Within HSE, the Ge_{Ga}–F_{i} center in wurtzite GaN (space group P63mc, no. 186) (charge +1, spin 1/2, about C1 symmetry, nucleus: F with 1 Ga at 1.87 Å, part of the defect, 2.15 Å from the atom with the most spin) (remark: this charge is never the stable one) is found to have a spin density integrated over the atom's Voronoi cell of 0.067 electrons, a PAW-sphere s spin population of the atom of 0.003 electrons and a p-orbital spin population in the atom's PAW sphere of 0.058 electrons.
Within r2SCAN+rVV10, the reaction O-BH2* + H2O → O-BH(OH)* + H2 (co-reactant's ligand exchange; following O-H* + BH3 → O-BH2* + H2; the grafted B is bonded to one O of the surface) on OH-terminated α-cristobalite SiO2(101) with 4.9 OH nm⁻² as single silanols (simulation box cross-sectional area: 1.63 nm2) is found to have a ZPE contribution to Ea (from the adsorbed state) of -0.15 eV, a zero-point correction to ETS − E(separated reactants) of 0.04 eV, a ZPE correction to the pre-reaction adsorption energy of 0.19 eV and a ΔE_ZPE of reaction, separated products minus separated reactants of -0.13 eV.
A Ga atom (bonded to 4 O; 2.53 Å from the defect) at interstitial H (charge -1; as H on metal; nearest metals Ga at 1.5 Å, Zn at 2.1 Å, Ga at 2.5 Å, Ga at 2.8 Å and Ga at 2.9 Å) in Ga-Zn-O in the amorphous phase (Ga:Zn at. ratio 5:1) was studied in r²SCAN (remark: not checked against measurements; a learned potential made the glass; usually not the lowest form at this charge; without the cell's charged background, about 0.2 eV higher per unit of positive charge; with the core hole its sign may differ), where its Ga 1s binding energy shift in the initial-state approximation, relative to the Ga mean in the pristine film equals -0.14 eV and its initial-state Ga 1s core-level binding energy shift relative to the same atom in the defect-free structure equals 0.14 eV.
the aqueous cleavage of the Si-C bond of SiF3-CH3 (a cluster model of a low-k organosilicate) by water (1 further explicit water, in pure water, an alternative to the lowest path found, associative path) was studied in ωB97M-V/C-PCM//B3LYP-D4 (remark: this method missed its lab check; a structure keeps a stray imaginary mode), where its Gibbs energy of activation at 25 °C taken as the largest increase from the reactants or any preceding minimum equals 174.5 kJ/mol.